| formula | symmetry | system | functional | remark | substitution energy [eV] |
|---|---|---|---|---|---|
| Ca$_{3}$Zn$_{2}$Ga$_{9}$ | C2/m | barium dopant on a calcium site (Ba$_\text{Ca}$) (12-fold site), 1 out of 6 | MACE-MPA-0 (machine-learned potential) | - | 0.28 |
| TiCr2 | Fd-3m | Mn substituting for Ti, 1 in 8 | DFT-HSE06 | doubtful | 1.46 |
| Ca$_{3}$SbBr$_{3}$ | Pm-3m | tin dopant on an antimony site (Sn$_\text{Sb}$), 1 out of 4 | AM05 | doubtful: it includes the strain energy of another functional's geometry | 2.19 |
| Zr$_{2}$NbPt$_{9}$ | P4/mmm | copper dopant on a platinum site (Cu$_\text{Pt}$) (site 2 of 4), 1 out of 18 | DFT-HSE06 | - | 1.76 |
| LaScGeO$_{5}$ | C2/c | barium dopant on a lanthanum site (Ba$_\text{La}$), 1 out of 4 | AM05 | doubtful: it includes the strain energy of another functional's geometry | 3.83 |
| wollastonite-type CaGeO$_{3}$ | - | tellurium dopant on a germanium site (Te$_\text{Ge}$) (site 2 of 3), 1 out of 6 | DFT-PBEsol | - | 2.64 |
| Y$_{2}$PdCuAl$_{4}$ | Amm2 | gold dopant on a copper site (Au$_\text{Cu}$), 1 out of 4 | DFT-PBEsol | - | -0.98 |
| Sr$_{2}$FeAlO$_{6}$ | P4/mmm | zinc dopant on an aluminum site (Zn$_\text{Al}$), 1 out of 4 | DFT-HSE06 | doubtful: it includes the strain energy of another functional's geometry | 6.49 |
| MoCuAl4 | P4/mmm | Fe substituting for Cu, 1 in 4 | DFT-r2SCAN | - | 0.97 |
| K$_{2}$Sc$_{2}$Bi$_{2}$Se | I4/mmm | antimony dopant on a selenium site (Sb$_\text{Se}$), 1 out of 5 | DFT-PBEsol | - | 2.67 |
| IrB | Cmcm | manganese dopant on an iridium site (Mn$_\text{Ir}$), 1 out of 16 | DFT-HSE06 | - | 2.64 |
| CuBS2 | I-42d | Al substituting for B, 1 in 10 | r2SCAN+D3(BJ) | - | -1.55 |
| Ru$_{2}$B$_{3}$ | P6$_{3}$/mmc | hafnium dopant on a ruthenium site (Hf$_\text{Ru}$), 1 out of 16 | MACE-MPA-0 (machine-learned potential) | - | 0.03 |
| BeZnS2 | I-42d | boron-on-zinc substitution, 1 of 8 replaced | DFT-PBEsol | - | 3.41 |
| BaAg2GeSe4 | I222 | Bi substituting for Se, 1 in 16 | DFT-HSE06 | doubtful: it includes the strain energy of another functional's geometry | 2.42 |
| AgBiSnS$_{4}$ | Imma | gallium dopant on a tin site (Ga$_\text{Sn}$), 1 out of 4 | PBEsol+D3(BJ) | doubtful: it includes the strain energy of another functional's geometry | 0.28 |